DFT results

a (111) superlattice of perovskite BaTiO3 and BaSnO3, 3 and 1 cation planes in turn, stress-free, space group C2 by r2SCAN+rVV10 (remark: not checked against measurements) => effective coordination number (ECoN) of Ti 5.7, max. Ti displacement from ideal site 0.12 Å, average length of the bonds to tin 2.067 Å, shortest nearest-neighbour bond length at Sn sites 2.052 Å, effective coordination number (ECoN) of Sn 6, max. Sn displacement from ideal site 0.05 Å